Relaxed structures from a DFT study of interstitial H near the interface of amorphous SiO2 on monolayer MoS2

They can include metastable forms and reference structures, such as a clean host or a free molecule. Learned potentials proposed many of the starting structures, and made any amorphous part.

A periodic cell (H9Mo16O86S32Si41, charge -1), relaxed in r2SCAN+rVV10:
184
Lattice="12.6898 0 0 0 10.9897 0 0 0 22.2049" pbc="T T T"
S 2.239 2.738 1.558
S 5.419 2.732 1.556
S 8.592 2.726 1.557
S 11.763 2.731 1.557
S 0.659 5.48 1.568
S 3.827 5.474 1.564
S 7.008 5.473 1.558
S 10.184 5.474 1.566
S 2.251 8.22 1.596
S 5.417 8.224 1.561
S 8.595 8.233 1.565
S 11.759 8.219 1.567
S 0.655 10.975 1.563
S 3.824 10.974 1.555
S 7 10.972 1.559
S 10.174 10.966 1.556
Mo 0.659 1.817 3.117
Mo 3.828 1.82 3.107
Mo 7.004 1.814 3.114
Mo 10.176 1.81 3.113
Mo 2.245 4.561 3.126
Mo 5.417 4.56 3.115
Mo 8.595 4.555 3.115
Mo 11.763 4.561 3.12
Mo 0.653 7.305 3.129
Mo 3.838 7.3 3.124
Mo 7.012 7.308 3.11
Mo 10.173 7.306 3.122
Mo 2.242 10.068 3.123
Mo 5.412 10.062 3.115
Mo 8.585 10.054 3.117
Mo 11.76 10.054 3.117
S 3.825 0.002 4.664
S 2.246 2.727 4.678
S 5.416 2.729 4.672
S 8.594 2.724 4.676
S 11.761 2.73 4.661
S 0.654 5.473 4.688
S 3.836 5.47 4.682
S 7.008 5.474 4.669
S 10.171 5.472 4.675
S 2.248 8.229 4.681
S 5.428 8.22 4.66
S 8.584 8.222 4.677
S 11.756 8.226 4.682
S 0.652 10.979 4.682
S 6.997 10.975 4.675
S 10.168 10.965 4.662
H 4.725 8.907 6.941
O 10.694 1.399 7.228
O 4.725 9.805 7.285
H 11.913 6.723 7.398
H 10.754 0.472 7.483
O 0.455 2.513 7.718
O 10.909 3.951 7.665
H 10.292 8.247 7.693
O 9.783 9.079 7.719
O 11.029 6.613 7.763
Si 11.568 2.506 8.041
O 7.304 9.831 8.012
H 2.289 3.768 8.24
Si 5.778 10.123 8.473
Si 10.822 5.234 8.64
Si 8.533 9.072 8.745
O 5.585 0.667 8.895
O 3.19 1.774 8.909
Si 1.688 2.553 8.916
O 8.092 7.576 9.166
O 9.331 5.294 9.254
O 5.459 3.194 9.388
Si 4.639 1.806 9.55
O 6.628 5.449 9.488
O 0.992 1.055 9.627
O 11.373 2.307 9.655
O 5.518 9.136 9.73
O 11.984 5.172 9.751
Si 8.056 6.118 9.821
O 8.889 9.839 10.116
O 4.081 5.241 10.246
O 1.245 3.431 10.338
Si 5.525 4.544 10.252
Si 12.291 1.174 10.389
O 1.629 6.066 10.446
O 11.331 10.824 10.392
Si 0.581 4.839 10.676
O 3.583 7.728 10.779
Si 3.107 6.228 11.046
Si 4.558 8.962 11.002
Si 9.847 10.746 11.02
O 9.171 1.24 11.13
O 4.574 1.651 11.181
O 3.607 10.246 11.219
O 8.126 6.053 11.443
O 5.861 4.36 11.841
O 12.544 1.504 11.974
O 10.58 6.053 12.004
Si 3.865 0.568 12.134
O 9.235 3.675 12.189
O 0.181 4.989 12.275
O 5.527 8.765 12.299
O 7.06 2.17 12.419
Si 8.682 2.159 12.364
Si 9.199 5.296 12.371
O 0.852 10.095 12.492
O 9.871 10.126 12.536
O 2.475 1.16 12.691
O 3.127 5.95 12.661
O 12.607 7.627 12.734
Si 0.936 0.698 12.843
Si 11.934 6.163 12.882
Si 6.094 3.309 13.03
O 4.859 0.079 13.336
Si 0.767 8.797 13.439
O 7.404 10.318 13.443
Si 5.878 9.816 13.486
O 9.135 1.349 13.719
O 4.717 2.777 13.721
O 2.277 8.241 13.713
Si 8.947 10.713 13.741
O 8.934 5.576 13.935
Si 2.82 6.745 14.031
O 6.896 3.961 14.301
O 0.53 0.9 14.398
O 11.47 6.041 14.443
O 1.649 6.03 14.926
O 4.195 6.831 14.907
O 5.669 9.06 14.895
O 0.112 9.304 14.855
Si 9.972 6.057 15.066
Si 4.126 2.858 15.228
O 9.403 10.096 15.151
O 2.886 3.862 15.252
O 9.357 7.48 15.533
Si 0.328 10.764 15.533
O 3.622 1.417 15.751
Si 4.897 7.977 15.801
Si 6.829 3.705 15.895
Si 1.856 4.838 16.002
O 5.266 3.431 16.243
Si 9.29 8.922 16.243
O 7.685 2.386 16.34
O 10.008 5.027 16.315
O 11.795 0.253 16.439
O 0.558 3.957 16.467
O 1.661 10.733 16.451
O 3.754 8.753 16.653
O 7.438 4.937 16.769
O 5.979 7.408 16.891
Si 2.711 0.857 16.959
O 7.91 9.163 17.091
O 10.573 8.941 17.211
O 2.477 5.459 17.377
Si 8.908 4.925 17.496
O 9.644 1.111 17.573
O 1.932 2.066 17.696
Si 11.209 0.841 17.813
Si 8.408 2.114 17.776
Si 0.648 3.059 17.84
Si 6.723 8.425 17.935
O 3.669 0.095 18.015
Si 3.908 9.483 18.092
O 12.008 2.21 18.172
O 9.004 3.533 18.314
O 9.205 6.151 18.479
O 5.495 9.348 18.517
H 6.784 0.83 18.672
O 0.032 8.503 18.669
Si 11.211 9.097 18.683
O 7.357 1.573 18.879
O 0.991 4.086 19.048
Si 2.132 5.255 18.963
O 11.332 10.7 18.982
O 2.777 8.845 19.055
O 7.457 7.835 19.251
H 3.976 4.112 19.508
O 1.565 6.605 19.618
Si 8.934 7.251 19.633
Si 1.362 8.207 19.566
O 10.162 8.325 19.668
O 3.467 4.874 19.796
O 0.984 8.826 21.005
O 8.891 6.605 21.107
H 8.099 6.14 21.392
H 1.593 8.698 21.743

A periodic cell (H9Mo16O86S32Si41, charge -1), relaxed in r2SCAN+rVV10:
184
Lattice="12.6898 0 0 0 10.9897 0 0 0 22.2049" pbc="T T T"
S 3.964 0.043 1.518
S 7.135 0.026 1.498
S 10.326 0.044 1.505
S 0.807 0.063 1.53
S 2.391 2.831 1.547
S 5.561 2.756 1.453
S 8.746 2.788 1.49
S 11.922 2.805 1.515
S 10.346 5.548 1.512
S 7.182 5.55 1.455
S 5.532 8.266 1.543
S 8.737 8.297 1.506
S 11.908 8.292 1.533
S 0.83 5.551 1.558
S 3.941 5.558 1.552
S 2.405 8.276 1.591
Mo 5.593 4.609 2.934
Mo 7.147 1.872 3.035
Mo 8.74 4.626 3.041
Mo 0.804 1.893 3.087
Mo 3.991 1.886 3.061
Mo 10.323 1.88 3.058
Mo 11.904 4.634 3.076
Mo 0.785 7.383 3.113
Mo 7.161 7.352 3.051
Mo 10.316 7.382 3.07
Mo 2.385 10.142 3.093
Mo 5.551 10.122 3.073
Mo 8.727 10.119 3.057
Mo 11.903 10.129 3.078
Mo 2.399 4.66 3.161
Mo 3.952 7.34 3.162
S 10.298 0.046 4.605
S 0.791 0.064 4.646
S 3.983 0.073 4.63
S 7.142 0.059 4.613
S 5.569 2.845 4.58
S 8.725 2.794 4.596
S 11.897 2.806 4.618
S 7.109 5.511 4.581
S 10.3 5.546 4.619
S 5.596 8.284 4.625
S 8.719 8.287 4.617
S 11.879 8.307 4.649
S 2.405 2.777 4.652
S 0.762 5.552 4.67
S 2.363 8.323 4.671
S 3.813 5.633 4.92
H 2.848 6.191 5.789
H 5.008 8.936 6.654
H 10.977 6.404 6.758
O 11.109 1.314 7.162
O 4.674 9.445 7.408
H 10.834 0.455 7.499
O 10.951 3.908 7.693
O 10.992 6.569 7.715
H 10.323 8.372 7.754
O 9.776 9.172 7.833
O 0.625 2.688 7.921
Si 11.683 2.515 8.055
O 7.254 9.861 8.059
Si 5.698 10.067 8.473
Si 10.812 5.228 8.624
O 5.303 0.631 8.712
Si 8.47 9.063 8.777
O 3.111 2.134 8.876
O 8.067 7.531 9.113
Si 1.553 2.324 9.208
O 9.333 5.235 9.294
Si 4.575 1.812 9.511
O 5.522 3.112 9.455
O 6.61 5.41 9.501
O 11.405 2.227 9.653
O 11.987 5.176 9.74
O 0.946 0.911 9.804
Si 8.046 6.086 9.804
O 5.567 9.312 9.902
O 8.764 9.765 10.208
O 1.305 3.481 10.341
Si 5.539 4.491 10.286
O 4.045 5.094 10.275
O 1.655 6.074 10.448
Si 12.16 1.059 10.486
O 11.221 10.73 10.457
Si 0.575 4.889 10.677
O 3.737 7.619 10.709
O 4.419 1.522 11.102
Si 3.145 6.178 11.052
Si 4.559 8.927 11.078
Si 9.725 10.672 11.095
O 9.134 1.204 11.166
O 3.476 10.107 11.325
O 8.108 6.063 11.429
O 5.876 4.345 11.876
O 12.452 1.468 12.032
O 10.557 5.981 12.002
Si 3.764 0.485 12.146
O 9.153 3.65 12.202
O 0.178 4.987 12.269
O 6.991 2.116 12.413
Si 8.616 2.13 12.391
Si 9.147 5.277 12.373
O 5.465 8.721 12.415
O 0.755 10.067 12.528
O 9.774 10.09 12.615
O 2.385 1.127 12.687
O 3.127 5.951 12.67
O 12.54 7.602 12.757
Si 0.856 0.659 12.907
Si 11.891 6.127 12.9
Si 6.069 3.276 13.064
O 4.795 0.077 13.338
Si 0.703 8.762 13.476
O 7.324 10.318 13.538
Si 5.8 9.81 13.572
O 4.667 2.764 13.706
O 2.221 8.215 13.713
O 9.067 1.338 13.755
Si 8.869 10.703 13.828
O 8.878 5.588 13.927
Si 2.792 6.73 14.048
O 6.892 3.878 14.335
O 11.423 5.985 14.45
O 0.469 0.866 14.453
O 1.619 6.002 14.928
O 4.159 6.833 14.928
O 0.062 9.267 14.894
O 5.558 9.105 14.996
Si 9.919 6.039 15.073
Si 4.072 2.829 15.219
O 2.825 3.824 15.222
O 9.35 10.099 15.229
O 9.347 7.48 15.531
Si 0.286 10.719 15.593
O 3.575 1.381 15.727
Si 6.78 3.657 15.939
Si 4.834 7.958 15.874
Si 1.825 4.806 16.011
O 5.205 3.406 16.233
O 9.937 4.994 16.304
Si 9.261 8.895 16.3
O 7.616 2.342 16.418
O 11.768 0.216 16.503
O 0.523 3.936 16.483
O 1.646 10.684 16.46
O 3.676 8.675 16.748
O 7.378 4.907 16.786
O 5.941 7.383 16.929
Si 2.689 0.822 16.96
O 7.878 9.111 17.142
O 10.55 8.916 17.253
O 2.48 5.407 17.37
Si 8.854 4.918 17.509
O 9.617 1.115 17.605
O 1.899 2.03 17.68
Si 8.376 2.105 17.846
Si 11.173 0.824 17.87
Si 0.627 3.034 17.857
O 3.663 0.077 18.006
Si 6.684 8.387 17.994
O 11.987 2.191 18.204
Si 3.867 9.464 18.157
O 8.968 3.539 18.341
O 9.158 6.182 18.436
O 5.457 9.32 18.559
O 12.688 8.51 18.723
Si 11.169 9.077 18.74
H 6.83 0.786 18.842
O 7.362 1.573 18.981
Si 2.134 5.229 18.966
O 11.271 10.684 19.036
O 0.999 4.052 19.058
O 2.729 8.894 19.142
O 7.408 7.801 19.313
O 1.561 6.598 19.557
Si 1.328 8.192 19.619
Si 8.893 7.209 19.665
O 10.111 8.299 19.701
H 3.805 3.975 19.809
O 3.463 4.871 19.808
O 8.902 6.473 21.081
O 0.939 8.73 21.077
H 8.108 6.158 21.53
H 1.551 8.603 21.819

A periodic cell (H9Mo16O86S32Si41, charge -1), relaxed in r2SCAN+rVV10:
184
Lattice="12.6898 0 0 0 10.9897 0 0 0 22.2049" pbc="T T T"
S 3.91 0.173 1.548
S 7.08 0.17 1.547
S 10.261 0.164 1.546
S 5.504 2.918 1.545
S 8.677 2.912 1.549
S 5.5 8.412 1.549
S 8.68 8.416 1.549
S 0.74 0.17 1.556
S 2.326 2.925 1.551
S 11.848 2.918 1.551
S 0.745 5.67 1.56
S 3.912 5.663 1.556
S 7.09 5.655 1.551
S 10.27 5.66 1.558
S 2.337 8.412 1.589
S 11.843 8.406 1.562
Mo 0.746 2.002 3.109
Mo 3.917 2.008 3.101
Mo 7.087 2.001 3.105
Mo 10.261 1.996 3.106
Mo 2.33 4.75 3.117
Mo 5.501 4.744 3.105
Mo 8.68 4.742 3.107
Mo 11.849 4.75 3.112
Mo 0.738 7.494 3.124
Mo 3.927 7.49 3.116
Mo 7.094 7.495 3.096
Mo 10.257 7.493 3.112
Mo 5.497 10.247 3.107
Mo 8.666 10.239 3.1
Mo 11.844 10.241 3.112
Mo 2.33 10.257 3.117
S 10.241 0.156 4.647
S 0.739 0.176 4.674
S 3.916 0.191 4.66
S 7.082 0.17 4.666
S 2.334 2.914 4.67
S 5.503 2.916 4.664
S 8.676 2.91 4.668
S 11.849 2.919 4.652
S 0.741 5.661 4.679
S 3.923 5.658 4.672
S 7.091 5.663 4.659
S 10.256 5.659 4.668
S 2.337 8.418 4.674
S 5.518 8.409 4.655
S 8.664 8.409 4.662
S 11.838 8.412 4.677
O 11.194 1.32 7.126
H 4.237 8.999 7.079
O 4.576 9.877 7.268
H 10.794 0.527 7.5
H 11.9 6.659 7.496
H 4.983 1.921 7.649
O 10.963 3.911 7.707
H 10.291 8.325 7.72
O 9.746 9.129 7.721
O 11.04 6.577 7.923
O 7.166 9.61 7.897
O 0.637 2.718 7.965
Si 11.709 2.521 8.079
Si 5.674 9.955 8.469
Si 10.81 5.166 8.73
Si 8.444 9.016 8.682
O 3.09 2.054 8.863
Si 4.758 1.825 9.148
O 5.609 0.365 9.215
Si 1.578 2.233 9.23
O 8.211 7.497 9.153
O 9.31 5.175 9.316
O 5.686 3.168 9.47
O 5.346 8.767 9.538
O 11.369 2.171 9.642
O 6.592 5.513 9.582
O 0.885 0.805 9.709
O 11.962 4.997 9.848
Si 8.063 6.077 9.864
O 8.65 9.874 10.035
Si 5.562 4.493 10.324
O 4.072 5.124 10.288
O 11.151 10.668 10.349
Si 12.129 0.968 10.431
O 1.276 3.313 10.44
O 1.616 5.912 10.49
Si 0.563 4.718 10.776
O 4.424 1.696 10.912
O 3.496 7.618 10.931
Si 4.51 8.85 10.911
O 3.598 10.172 11.027
Si 9.652 10.672 10.98
O 9.116 1.215 11.114
Si 3.095 6.089 11.112
O 8.159 6.05 11.485
Si 3.844 0.57 11.854
O 5.88 4.384 11.932
O 12.435 1.309 11.987
O 10.595 5.945 12.063
O 9.195 3.618 12.204
O 5.56 8.781 12.16
O 7.007 2.126 12.439
Si 8.624 2.11 12.369
O 0.173 4.856 12.368
Si 9.184 5.235 12.412
O 2.418 1.072 12.476
O 0.836 9.955 12.471
O 9.692 10.022 12.471
O 3.071 5.779 12.72
Si 0.938 0.563 12.797
O 12.609 7.498 12.788
Si 11.926 6.046 12.966
O 4.804 0.103 13.114
Si 6.065 3.274 13.075
Si 5.778 9.834 13.376
Si 0.77 8.686 13.459
O 7.309 10.312 13.516
O 9.109 1.276 13.699
O 4.676 2.746 13.735
O 2.276 8.131 13.734
Si 8.868 10.647 13.73
O 8.91 5.5 13.974
Si 2.799 6.629 14.062
O 0.62 0.793 14.366
O 6.882 3.867 14.37
O 11.443 5.941 14.519
O 5.449 9.079 14.77
O 4.184 6.732 14.912
O 0.113 9.227 14.86
O 1.623 5.955 14.985
Si 9.934 5.963 15.124
O 9.42 9.998 15.09
Si 4.092 2.776 15.242
O 2.854 3.78 15.294
Si 0.34 10.693 15.522
O 9.325 7.387 15.591
O 3.584 1.323 15.739
Si 4.852 7.949 15.738
Si 6.793 3.596 15.958
Si 1.838 4.759 16.054
Si 9.298 8.868 16.224
O 5.228 3.317 16.283
O 11.794 0.235 16.385
O 7.648 2.271 16.388
O 9.954 4.92 16.361
O 0.535 3.887 16.516
O 1.636 10.648 16.487
O 3.719 8.652 16.664
O 6.02 7.422 16.758
O 7.393 4.817 16.86
Si 2.696 0.774 16.971
O 7.925 9.171 17.065
O 10.601 8.893 17.167
O 2.472 5.368 17.426
O 9.644 0.999 17.568
Si 8.877 4.798 17.563
O 1.925 1.987 17.714
Si 11.216 0.76 17.791
Si 8.396 1.98 17.807
Si 0.64 2.977 17.877
Si 6.733 8.39 17.864
O 3.662 0.009 18.017
Si 3.899 9.396 18.09
O 11.996 2.128 18.192
O 8.989 3.394 18.358
O 5.494 9.272 18.485
O 9.207 5.994 18.571
Si 11.23 9.01 18.647
H 6.773 0.686 18.69
O 0.04 8.388 18.651
O 7.369 1.404 18.916
O 11.378 10.609 18.946
Si 2.127 5.164 19.012
O 0.987 3.992 19.094
O 2.784 8.758 19.072
O 7.462 7.75 19.155
H 3.946 3.995 19.585
Si 8.921 7.187 19.621
Si 1.362 8.121 19.57
O 10.16 8.248 19.613
O 1.569 6.52 19.66
O 3.458 4.778 19.85
O 0.962 8.768 20.991
O 8.831 6.666 21.142
H 8.039 6.208 21.438
H 1.593 8.721 21.721

A periodic cell (H9Mo16O86S32Si41, net moment 1 μB), relaxed in r2SCAN+rVV10:
184
Lattice="12.6898 0 0 0 10.9897 0 0 0 22.2049" pbc="T T T"
S 0.893 0.008 1.546
S 4.055 0.013 1.539
S 7.228 0.004 1.523
S 8.818 2.744 1.514
S 11.997 2.725 1.494
S 5.643 2.755 1.531
S 7.221 5.493 1.526
S 10.39 5.508 1.5
S 5.643 8.247 1.535
S 8.828 8.253 1.528
S 10.411 10.975 1.519
S 2.475 2.776 1.558
S 0.905 5.512 1.588
S 4.048 5.496 1.559
S 2.475 8.244 1.59
S 12.006 8.235 1.564
Mo 11.956 4.562 3.013
Mo 0.892 1.843 3.097
Mo 4.065 1.845 3.096
Mo 7.236 1.835 3.08
Mo 10.406 1.824 3.066
Mo 2.488 4.593 3.149
Mo 5.653 4.581 3.095
Mo 8.817 4.579 3.07
Mo 4.075 7.33 3.111
Mo 7.244 7.329 3.077
Mo 10.407 7.331 3.09
Mo 2.48 10.097 3.112
Mo 5.648 10.086 3.089
Mo 8.816 10.074 3.079
Mo 11.993 10.078 3.098
Mo 0.897 7.336 3.155
S 7.237 0.009 4.642
S 10.39 0.001 4.624
S 8.829 2.746 4.628
S 11.984 2.771 4.607
S 7.251 5.497 4.638
S 10.414 5.486 4.615
S 5.675 8.247 4.637
S 8.816 8.245 4.641
S 0.881 0.019 4.663
S 4.073 0.025 4.651
S 2.478 2.736 4.67
S 5.661 2.749 4.651
S 4.1 5.501 4.671
S 2.499 8.277 4.675
S 11.97 8.26 4.672
S 0.99 5.557 4.838
H 1.862 6.053 5.801
H 10.941 6.424 6.777
H 4.934 8.746 6.857
O 11.124 1.339 7.146
O 4.647 9.505 7.376
H 10.776 0.521 7.519
O 10.933 3.937 7.684
O 10.991 6.591 7.729
H 10.305 8.393 7.786
O 9.726 9.174 7.801
O 0.61 2.73 7.918
O 7.22 9.867 8.045
Si 11.67 2.548 8.058
Si 5.67 10.092 8.478
Si 10.792 5.245 8.638
O 5.266 0.652 8.69
Si 8.436 9.075 8.775
O 3.086 2.155 8.866
O 8.037 7.543 9.11
Si 1.53 2.346 9.212
O 9.307 5.253 9.286
O 5.498 3.129 9.443
Si 4.548 1.833 9.509
O 6.588 5.422 9.496
O 11.378 2.247 9.644
O 11.966 5.183 9.746
O 0.914 0.93 9.785
Si 8.021 6.1 9.812
O 5.543 9.322 9.892
O 8.739 9.786 10.194
O 1.283 3.494 10.35
Si 5.514 4.506 10.283
O 4.022 5.112 10.259
O 1.633 6.087 10.439
O 11.19 10.75 10.441
Si 12.132 1.075 10.48
Si 0.555 4.905 10.69
O 3.713 7.635 10.688
Si 3.124 6.195 11.042
O 4.394 1.537 11.095
Si 4.531 8.942 11.074
Si 9.697 10.691 11.089
O 9.104 1.221 11.159
O 3.453 10.126 11.311
O 8.086 6.075 11.432
O 5.846 4.358 11.871
O 12.427 1.486 12.022
O 10.535 5.989 12.005
Si 3.737 0.501 12.142
O 9.127 3.663 12.198
O 0.16 5.007 12.277
O 6.963 2.133 12.412
Si 8.588 2.144 12.39
Si 9.125 5.287 12.38
O 5.438 8.735 12.407
O 0.724 10.086 12.52
O 9.747 10.103 12.605
O 2.358 1.144 12.675
O 3.11 5.969 12.657
O 12.509 7.621 12.755
Si 0.829 0.676 12.902
Si 11.866 6.145 12.907
Si 6.042 3.293 13.063
O 4.769 0.091 13.33
Si 0.676 8.78 13.469
O 7.299 10.329 13.531
Si 5.774 9.825 13.566
O 9.042 1.349 13.749
O 4.64 2.78 13.705
O 2.196 8.234 13.696
Si 8.844 10.714 13.822
O 8.855 5.595 13.933
Si 2.763 6.748 14.035
O 6.862 3.901 14.333
O 0.443 0.885 14.448
O 11.397 6.003 14.457
O 1.583 6.017 14.902
O 4.124 6.848 14.923
O 0.042 9.284 14.891
O 5.527 9.12 14.989
Si 9.894 6.051 15.08
Si 4.043 2.849 15.217
O 2.799 3.845 15.218
O 9.329 10.109 15.22
O 9.316 7.489 15.539
Si 0.259 10.738 15.588
O 3.546 1.401 15.727
Si 6.751 3.677 15.936
Si 4.8 7.975 15.865
Si 1.786 4.826 15.989
O 5.176 3.427 16.235
O 9.913 5.01 16.316
Si 9.231 8.91 16.295
O 7.586 2.36 16.41
O 11.735 0.227 16.496
O 0.489 3.952 16.467
O 1.613 10.709 16.465
O 3.644 8.697 16.74
O 7.351 4.923 16.791
O 5.906 7.4 16.923
Si 2.658 0.847 16.96
O 7.847 9.132 17.134
O 2.431 5.447 17.348
O 10.515 8.927 17.259
Si 8.826 4.926 17.513
O 9.586 1.128 17.602
O 1.873 2.06 17.68
Si 8.342 2.114 17.837
Si 0.595 3.057 17.844
Si 11.144 0.842 17.861
O 3.63 0.099 18.008
Si 6.65 8.408 17.98
Si 3.837 9.486 18.146
O 11.958 2.209 18.196
O 8.931 3.546 18.347
O 9.13 6.176 18.462
O 5.426 9.34 18.553
O 12.652 8.521 18.743
Si 11.136 9.099 18.74
H 6.757 0.816 18.784
Si 2.098 5.257 18.942
O 7.322 1.572 18.966
O 0.958 4.087 19.041
O 11.245 10.704 19.033
O 2.704 8.908 19.139
O 7.377 7.818 19.299
H 3.938 4.112 19.503
O 1.533 6.612 19.581
Si 1.304 8.208 19.614
Si 8.863 7.237 19.656
O 10.079 8.323 19.712
O 3.438 4.887 19.768
O 8.843 6.546 21.108
O 0.939 8.752 21.087
H 8.07 6.044 21.383
H 1.614 8.679 21.774

A periodic cell (H9Mo16O86S32Si41, net moment 1 μB), relaxed in r2SCAN+rVV10:
184
Lattice="12.6898 0 0 0 10.9897 0 0 0 22.2049" pbc="T T T"
S 0.762 0.085 1.423
S 3.941 0.085 1.405
S 7.123 0.085 1.418
S 10.291 0.08 1.429
S 2.352 2.836 1.415
S 5.543 2.83 1.415
S 8.716 2.83 1.435
S 11.876 2.831 1.433
S 0.77 5.577 1.434
S 3.946 5.567 1.418
S 7.134 5.569 1.441
S 5.542 8.319 1.425
S 8.717 8.326 1.437
S 11.866 8.316 1.443
S 10.31 5.569 1.461
S 2.361 8.317 1.452
Mo 0.774 1.911 2.977
Mo 3.945 1.919 2.956
Mo 7.121 1.911 2.977
Mo 10.295 1.908 2.989
Mo 2.361 4.66 2.979
Mo 5.533 4.653 2.975
Mo 8.716 4.651 3
Mo 11.889 4.655 2.998
Mo 0.767 7.403 2.994
Mo 3.95 7.396 2.974
Mo 7.133 7.406 2.982
Mo 10.291 7.407 3
Mo 2.355 10.167 2.97
Mo 5.528 10.167 2.963
Mo 8.699 10.154 2.98
Mo 11.875 10.155 2.985
S 0.776 0.084 4.534
S 3.936 0.103 4.501
S 7.11 0.082 4.528
S 10.281 0.069 4.526
S 2.367 2.825 4.524
S 5.529 2.824 4.524
S 8.706 2.815 4.545
S 11.889 2.821 4.535
S 0.786 5.573 4.548
S 3.951 5.57 4.528
S 7.118 5.571 4.535
S 2.368 8.331 4.528
S 5.534 8.325 4.509
S 8.701 8.328 4.546
S 10.303 5.572 4.553
S 11.879 8.328 4.55
H 5.049 9.317 6.426
H 11.124 6.295 6.765
O 4.881 9.957 7.135
O 11.134 1.218 7.201
H 11.085 0.28 7.412
O 11.083 3.775 7.717
O 11.118 6.443 7.725
H 10.459 8.27 7.803
O 9.95 9.088 7.938
Si 11.757 2.366 8.121
O 0.713 2.475 8.059
O 7.395 9.758 8.064
Si 5.84 10.015 8.409
H 5.675 3.167 8.615
Si 10.936 5.103 8.629
Si 8.597 8.967 8.806
O 5.555 0.498 9.104
O 8.208 7.429 9.118
O 3.12 1.716 9.168
O 9.459 5.12 9.309
Si 1.578 2.121 9.385
O 5.291 3.217 9.496
O 6.766 5.276 9.478
O 5.421 8.882 9.516
O 11.412 2.108 9.72
O 12.077 5.035 9.776
Si 8.182 5.984 9.797
O 0.907 0.761 10.014
Si 4.277 0.94 9.99
Si 5.528 4.622 10.276
O 4.265 5.606 10.251
O 8.77 9.681 10.253
O 1.402 3.373 10.443
O 1.718 5.992 10.414
Si 12.118 0.979 10.638
O 3.7 10.519 10.635
Si 0.666 4.804 10.719
O 11.205 10.639 10.665
Si 4.475 9.097 10.799
O 3.35 7.965 10.942
Si 3.125 6.382 11.08
O 9.098 1.141 11.215
Si 9.671 10.595 11.186
O 4.585 1.702 11.426
O 8.184 5.956 11.428
O 5.707 4.361 11.89
O 10.647 6.02 11.995
O 5.454 9.063 12.104
O 12.431 1.468 12.165
O 9.312 3.613 12.206
O 0.26 5.012 12.304
Si 8.698 2.134 12.426
Si 9.277 5.245 12.37
O 7.066 2.236 12.481
O 1.001 10.158 12.626
O 3.128 5.989 12.671
O 12.662 7.662 12.725
O 9.631 10.019 12.705
Si 3.973 1.271 12.839
O 2.388 1.423 12.871
Si 11.985 6.192 12.894
Si 0.909 0.747 13.023
Si 6.092 3.358 13.057
Si 0.803 8.809 13.509
Si 5.741 9.824 13.492
O 7.196 10.505 13.568
O 4.589 10.987 13.571
O 9.097 1.345 13.799
O 4.662 2.592 13.78
O 2.28 8.215 13.836
O 8.969 5.521 13.923
Si 8.775 10.729 13.892
Si 2.785 6.695 14.089
O 6.726 4.037 14.361
O 11.477 6.104 14.439
O 0.508 0.9 14.568
O 5.634 8.824 14.738
O 1.587 5.95 14.92
O 0.069 9.291 14.888
O 4.126 6.7 15.007
Si 9.972 6.08 15.063
O 2.889 3.866 15.294
O 9.207 10.119 15.296
Si 4.07 2.83 15.427
O 9.309 7.493 15.492
Si 0.268 10.71 15.653
Si 4.867 7.893 15.813
O 3.55 1.383 15.853
Si 6.818 3.731 15.963
Si 1.797 4.811 16.057
O 7.693 2.418 16.332
O 5.264 3.394 16.319
O 10.019 5.046 16.301
Si 9.186 8.875 16.324
O 11.705 0.17 16.514
O 0.535 3.874 16.483
O 3.786 8.807 16.595
O 1.603 10.666 16.561
O 7.445 4.971 16.777
O 5.914 7.33 16.923
Si 2.642 0.792 17.09
O 7.809 9.059 17.174
O 10.472 8.894 17.273
O 2.39 5.449 17.422
Si 8.932 4.951 17.499
O 9.569 1.079 17.623
O 1.87 2.019 17.776
Si 8.385 2.141 17.805
Si 11.128 0.791 17.886
Si 0.582 3.015 17.894
Si 6.639 8.308 18.028
O 3.632 0.03 18.095
Si 3.857 9.409 18.109
O 11.942 2.162 18.195
O 9.026 3.553 18.294
O 9.222 6.202 18.436
O 5.41 9.225 18.598
O 12.619 8.459 18.677
Si 11.112 9.052 18.754
H 6.849 0.847 18.881
O 7.284 1.702 18.889
Si 2.038 5.236 19.019
O 2.683 8.713 18.952
O 11.238 10.657 19.049
O 0.891 4.068 19.073
O 7.372 7.706 19.329
Si 1.267 8.173 19.571
O 3.421 4.793 19.714
O 1.423 6.566 19.67
Si 8.88 7.175 19.692
O 10.06 8.304 19.742
H 3.497 4.789 20.674
O 0.955 8.9 20.96
O 8.885 6.384 21.073
H 8.084 6.124 21.546
H 1.544 8.782 21.723
